Calculated properties

According to PBEsol, a ferroelectric sodium nitrite(110) slab (thickness t = 8.9 Å) has an electron affinity of 3.17 eV.
At the PBE level, a Ga₂NP(112̄0) slab (space group No. 160) (thickness t = 5.3 Å) shows a theoretical band gap of 0.66 eV.